We ran r2SCAN+rVV10 on the reaction Na-O + H2 → Na-H + H-O of one molecule with one Na-O bond in amorphous Na2Si2O5 (at one 2.41 Å bond picked for a low transition state, with the attacked Na bonded to 4 O, and the leaving O to 1 Si and 4 Na at angles of 76°, 89°, 112° and 137° to the bond, in the product) (remark: a learned potential made the glass; other bonds change too) and found that its Bader charge of the attacked Na is 0.86 e, its Bader charge of the leaving O is -1.50 e, its Bader charge of the molecule's attacking H is -0.74 e and its Bader charge of the transferred H is 0.64 e.